Computed values

At the PET-MAD-S 1.6 (machine-learned potential) level, KRb3H4Po4 in Imm2 shows an energy of formation of -0.62 eV/atom. According to LDA, rhombohedral sodium lithium indium bromide (Na₂LiInBr₆) in R3, no. 146 has an energy of formation of -1.64 eV/atom. According to PET-OMAD-S (machine-learned potential), tetragonal Hf-Nb-Au compound HfNb₅Au₂ in P4̄m2, no. 115 has an energy of formation of -0.18 eV/atom. At the vdW-DF-cx level, rhombohedral ordered Ga₀.₂Al₀.₈P₀.₂Sb₀.₈ in R3m, no. 160 (remark: doubtful: it includes the strain energy of another functional's geometry) shows an energy of formation of -0.16 eV/atom. According to vdW-DF-cx, ScTaAl4 in F-43m has an energy of formation of -0.34 eV/atom. According to TM, Se2Br in C2/m (remark: doubtful: it includes the strain energy of another functional's geometry) has an energy of formation of -0.13 eV/atom. According to RPA@r2SCAN, orthorhombic Mo-Al compound MoAl in Pmma, no. 51 (remark: doubtful: it includes the strain energy of another functional's geometry) has an energy of formation of -0.11 eV/atom. At the HSE06 level, tetragonal ordered K₀.₅Rb₀.₅AlSi in P4mm, no. 99 (remark: doubtful: it includes the strain energy of another functional's geometry) shows an energy of formation of -0.09 eV/atom. At the PBEsol level, rhombohedral manganese scandium oxide (MnSc₂O) in R3m, no. 160 shows an energy of formation of -1.36 eV/atom. According to MS1, orthorhombic aluminum bismuth selenide (Al₅Bi₃Se₃) in Pmm2, no. 25 has an energy of formation of -0.35 eV/atom. According to SevenNet-0 (machine-learned potential), tetragonal calcium lanthanum aluminum oxide (CaLa₂AlO) in P4/mmm, no. 123 has an energy of formation of -1.38 eV/atom. According to HSE06, monoclinic yttrium scandium zirconium phosphide (Y₂ScZrP₄) in P2/m, no. 10 (remark: doubtful: it includes the strain energy of another functional's geometry) has an energy of formation of -1.75 eV/atom.